DFT results

Within r2SCAN on r2SCAN+rVV10 geometries, a surface W atom (bonded to 10 W, and to N of the adsorbate; level with the adsorbate-free surface's top heavy atom; one of 4 alike) beside adsorbed atomic N on bare W(110) surface (coverage 0.88 per nm²) is found to have a Bader charge of W (ground state) of 0.40 e, a Bader charge of W (with the core hole, counting its charge) of -0.17 e and a range of the initial-state W 4f7/2 shifts over the like atoms (highest less lowest) of 0.07 eV.